First-principles data

crystal; space group; system; functional; result
Cr-Al compound CrAl3; I4/mmm, #139; Fe_Cr defect, 1 in 8; PBEsol+DMFT; "largest lasting moment of a d shell in the paramagnet 1.826 μB; largest instantaneous moment of a d shell 2.564 μB"
L21 Co2FeSi; -; Pt_Fe defect, 25% Pt; PBEsol+DMFT; "largest lasting moment of a d shell in the paramagnet 2.531 μB; largest instantaneous moment of a d shell 2.736 μB"
SrTiF5 (strontium titanium fluoride); C2/c, #15; -; PBEsol+DMFT; "largest lasting moment of a d shell in the paramagnet 0.983 μB; largest instantaneous moment of a d shell 1.212 μB"
CoNi3; R-3m; -; PBEsol+DMFT; "largest lasting moment of a d shell in the paramagnet 1.412 μB; largest instantaneous moment of a d shell 1.794 μB; mass enhancement of the quasiparticles 3.112"